Simulation summary

crystal; space group; system; functional; remark; result
AgMgSrZn; R3m, rhombohedral; -; WC; -; calculated E_gap 0.00 eV
GeHf2O8Zr; I-42m, tetragonal; -; PBEsol; -; volume 10.7 A^3/atom
CdMg7O8; Pmmm, orthorhombic; -; r2SCAN; -; volume 9.8 A^3/atom
AgAl2O3Cl; Cm; -; PBEsol; -; bulk elastic modulus 71 GPa
CdPbS3Sn; P3m1, trigonal; -; MACE-MPA-0 (machine-learned potential); -; volume 24.2 A^3/atom
chalcopyrite BeGeN2; -; +2.4% biaxial strain in the (001) plane; HSE06+BSE; -; refractive index n at 589 nm with electron-hole interaction 2.347
Li2MgGeSe3S; P1; -; r2SCAN; -; E_form -1.10 eV/atom
N3YZr2; P-3m1, trigonal; -; r2SCAN; -; volume 12.8 A^3/atom
AsP; P-3m1, trigonal; at 6 GPa; vdW-DF-C09; -; lowest ω_opt(Γ) (< 0 if imaginary) 58.92 cm-1
HgPb3Te4; Cmmm, orthorhombic; -; PBEsol; -; bulk elastic modulus 46 GPa
NRuV3; Pm-3m, cubic; -; PET-MAD-S 1.6 (machine-learned potential); without LO-TO splitting; highest optical phonon frequency at Γ 741 cm-1
Cs2F6RbRh; R-3, rhombohedral; -; r2SCAN; doubtful; "average high-frequency dielectric constant 2.410; n∞ (orientational average) 1.552"
BeCu2S3SeSn; P1, triclinic; -; PBEsol; -; calculated E_gap 0.40 eV
YHfPt4Si2; P-6m2; -; PBEsol; -; "N(E) within ~0.2 eV of EF 0.179 states/eV per atom; G_Hill 75.79 GPa; Young's modulus (Voigt–Reuss–Hill average) 199.8 GPa; elastic tensor component C11 300.6 GPa; elastic tensor component C12 183.6 GPa; elastic tensor component C13 105.1 GPa"
ScAl7N8; P3m1; -; PBEsol; -; "lowest ω_opt(Γ) (< 0 if imaginary) 67.19 cm-1; average lattice thermal conductivity at 300 K 103.6 W/m-K; κL perpendicular to c at 300 K 136.1 W/m-K; lattice contribution to the c-axis thermal conductivity at 300 K 38.47 W/m-K; isotropic average of the lattice thermal conductivity tensor at 300 K in the absence of isotopic disorder 103.7 W/m-K"
AlCoIrTi; Pmmm, orthorhombic; -; PBEsol; -; lowest ω_opt(Γ) (< 0 if imaginary) 141.1 cm-1